First-principles data

Task: estimate the binary-encounter-Bethe (BEB) theory on G0W0 levels//ωB97X-D3(BJ) result for gaseous CF3OCF=CF2 (name: perfluoro(methyl vinyl ether)) (remark: not checked against measurements).
Answer: total EI cross section (12 eV) 0.0970 Å², total EI cross section (15 eV) 0.344 Å², total EI cross section (20 eV) 1.57 Å², total EI cross section (30 eV) 5.24 Å², total EI cross section (50 eV) 9.66 Å² and total EI cross section (70 eV) 11.6 Å²

Q: What does binary-encounter-Bethe (BEB) theory on G0W0 levels//ωB97X-D3(BJ) give for gaseous GeH3(OtBu) (name: (tert-butoxy)germane) (remark: not checked against measurements)?
A: The total EI cross section (12 eV) is 0.309 Å², the total EI cross section (15 eV) is 2.01 Å², the total EI cross section (20 eV) is 6.12 Å², the total EI cross section (30 eV) is 12.1 Å², the total EI cross section (50 eV) is 16.9 Å² and the total EI cross section (70 eV) is 17.8 Å².